Calculated properties

vdW-DF2 gives BaSr3Au4Si4 in C2/m, no. 12 a volume of 27.6 Å³ per atom.

DFT (PBEsol) predicts that Ti2VPtN in P4/mmm, no. 123 (under biaxial strain of -0.5% in the (110) plane) has a volume of 12.8 Å³ per atom.